Simulation summary

SnTiCo₂O₆ (space group R3) by DFT-PBEsol -> magnetization M 0.60 μ_B/atom
Mn3Sn (space group P63/mmc) by BLYP -> magnetization M 1.23 μ_B/atom
CaMn2Bi2 (space group P21/m) by optB88-vdW (remark: not the ground state) -> magnetization M 1.52 μ_B/atom
CuCo₅Ti₄(101) slab (space group P4/mmm), t_film = 8.7 Å by DFT-r2SCAN (remark: doubtful) -> magnetization M 0.35 μ_B/atom
LaTiGe (space group P4/nmm), (100) surface, 10.3 Å film by HSE12s -> magnetization M 0.26 μ_B/atom
Sn₂FeBa₃O₉ (space group P-3m1) by HISS -> magnetization M 0.27 μ_B/atom
In₅TiSc₄(110) slab (space group P4/mmm), t_film = 8.8 Å by HISS -> magnetization M 0.02 μ_B/atom
TiSrF₆, (110)-oriented film, thickness: approx. 9 Å, indexing: ordered cell, substitution: H for outermost F by DFT-PBEsol -> magnetization M 0.01 μ_B/atom
Mo₄WCoNbTa₂ (space group Cm) by DFT-r2SCAN -> magnetization M 0.21 μ_B/atom
CoRu₄, (0001)-oriented film, thickness ≈ 11 Å, indexed as {111} in the underlying cubic cell by PBEsol+SOC (remark: doubtful) -> magnetization M 0.22 μ_B/atom
GaPt₂Fe(100) slab (space group I4/mmm), t_film = 3.9 Å by DFT-PBEsol -> magnetization M 0.89 μ_B/atom
MnAuCs₂Br₆ (space group I4/mmm) by r2SCAN+SOC -> magnetization M 0.40 μ_B/atom
MnCa₅P₄(010) slab (space group Cm), t_film = 8.1 Å by r2SCAN+rVV10 (remark: not the ground state) -> magnetization M 0.40 μ_B/atom
Hf3TaFe4 (space group P4/mmm), (110) surface, 10.9 Å film by r2SCAN+rVV10 -> magnetization M 0.37 μ_B/atom
Ni₅Co(100) slab (space group Cmmm), t_film = 10.4 Å by HSEsol (remark: doubtful: the run may have ended in a false, metastable or unconverged electronic or spin state) -> magnetization M 1.04 μ_B/atom
Ni7Cu2 (space group P-31m), (11-20) surface, 4.3 Å film by DFT-r2SCAN -> magnetization M 0.60 μ_B/atom